Computed values

Compound & Method & Remark & E_form using solid Ta and HCl, NH₃ and H₂ gases as references [eV] \\
\hline
Ta(NH3)Cl4 adsorbed on N-terminated ε-TaN(10-11) & optB88-vdW//rev-vdW-DF2 & the same calculation in rev-vdW-DF2 missed its lab check; some starts fell apart, so it may be short-lived & -8.62 \\